Calculated properties

According to r²SCAN linear response, mean field, ClI₂Mo (space group Cmcm) has a linear-response MFA antiferromagnetic transition temperature T_N of 511 K. At the r²SCAN linear response, mean field level, SrCu2O3 (space group I41/amd) shows a linear-response MFA antiferromagnetic transition temperature T_N of 541 K.